First-principles data

A neutral Ga-on-Cu antisite defect (GaCu) (4-fold site) in Ca2Cu3ZnGa4 [P-4m2, no. 115] (supercell size: 30 atoms) was studied in r2SCAN+D3(BJ), where its density of electronic states g(E) within roughly 0.4 eV on either side of the Fermi level equals 0.363 states/eV per atom.
Within r2SCAN+SOC, In2Al2N3P [Pm, no. 6] is found to have a density of electronic states g(E) within roughly 0.4 eV on either side of the Fermi level of 0.042 states/eV per atom.
KHg4Bi2As [P4/mmm, no. 123] was studied in DFT-PBEsol (remark: doubtful), where its density of electronic states g(E) within roughly 0.4 eV on either side of the Fermi level equals 0.408 states/eV per atom.
Neutral C at an interstitial site (C_i) in TaRhP [P31m, no. 157] (supercell size: 27 atoms) was studied in DFT (r2SCAN) (remark: doubtful: the average over energy may be far from the value at the Fermi level itself, and can even change the other way), where its density of electronic states g(E) within roughly 0.4 eV on either side of the Fermi level equals 0.417 states/eV per atom.
Within hybrid DFT (HSE06), Ti replacing Mn (TiMn) in CrB-type MnB (1 in every 12 substituted) is found to have a density of electronic states g(E) within roughly 0.4 eV on either side of the Fermi level of 0.293 states/eV per atom, an electron spin polarization in an energy window around EF of -12.25 %, a net μ_spin per cell of 33.73 μB and a highest spin magnetic moment among all atomic sites of 3.400 μB.
Hg replacing Ga (HgGa) in LaRh3Ga2 [P6/mmm, no. 191] (doped with 16.7% mercury) was studied in DFT (r2SCAN), where its density of electronic states g(E) within roughly 0.4 eV on either side of the Fermi level equals 0.499 states/eV per atom.
Within DFT-PBEsol, As replacing N (AsN) (site 1 of 2) in Ta4CN3 [P-6m2, no. 187] (1 in every 12 substituted) is found to have a density of electronic states g(E) within roughly 0.4 eV on either side of the Fermi level of 0.361 states/eV per atom.
Within DFT-PBEsol, Pt replacing Ir (PtIr) in La2Ir3Ga [R-3m, no. 166] (1 in every 12 substituted) is found to have a density of electronic states g(E) within roughly 0.4 eV on either side of the Fermi level of 0.558 states/eV per atom.
Hf2Ga2Al [Fdd2, no. 43] was studied in r2SCAN+rVV10, where its density of electronic states g(E) within roughly 0.4 eV on either side of the Fermi level equals 0.449 states/eV per atom.
Within r2SCAN+D3(BJ), the neutral Y self-interstitial (Y_i) in BaYB12 [Fm-3m, no. 225] (supercell size: 56 atoms) is found to have a density of electronic states g(E) within roughly 0.4 eV on either side of the Fermi level of 0.118 states/eV per atom.
Within DFT-PBEsol, Zr2V3Ir [R-3m, no. 166] is found to have a density of electronic states g(E) within roughly 0.4 eV on either side of the Fermi level of 0.894 states/eV per atom, a GH of 70.12 GPa, an isotropic Young's modulus in the Voigt–Reuss–Hill (VRH) scheme of 187.5 GPa, a C11 of 268.5 GPa, a C12 of 133.6 GPa and a C13 of 155.9 GPa.
Within DFT-PBEsol, Zr6BiSb2O6 [Fmmm] (remark: doubtful: it relaxed to a cell whose proportions differ from the given one's by over 8%) is found to have a density of electronic states g(E) within roughly 0.4 eV on either side of the Fermi level of 0.313 states/eV per atom and a mixing enthalpy with respect to I4/mmm Zr2BiO2 and I4/mmm Zr2SbO2 of 1.243 meV/atom.
Within DFT (LDA), a neutral Sc vacancy in Y2ScAs2 [P4/mbm] (30-atom cell) is found to have a density of electronic states g(E) within roughly 0.4 eV on either side of the Fermi level of 0.735 states/eV per atom.
HfPtPd2 [P4/mmm, no. 123] was studied in TPSS, where its density of electronic states g(E) within roughly 0.4 eV on either side of the Fermi level equals 0.363 states/eV per atom.
A neutral Nb-on-Ti antisite defect (NbTi) (site 1 of 2) in Nb2Ti3C5 [C2/m, no. 12] (supercell size: 30 atoms) was studied in DFT (r2SCAN), where its density of electronic states g(E) within roughly 0.4 eV on either side of the Fermi level equals 0.288 states/eV per atom.
Within DFT-PBEsol, Yb replacing Y (YbY) (site 1 of 2) in YSi3 [I4/mmm, no. 139] (1 in every 8 substituted) (remark: doubtful: the average over energy may be far from the value at the Fermi level itself, and can even change the other way) is found to have a density of electronic states g(E) within roughly 0.4 eV on either side of the Fermi level of 0.395 states/eV per atom.